DFT results

| Formula | System | Functional | Remark | Binding energy w.r.t. 4 gas-phase H atoms (positive when bound), Fermi level at the conduction band edge of Si [eV] |
|---|---|---|---|---|
| a Si vacancy with added 4 H near the interface of HfO2 on Si(001) | 3.1 Å into the Si from interface 1, the upper (001) face of Si against HfO2 | HSE06 | one site in one model; not checked against measurements | 11.42 |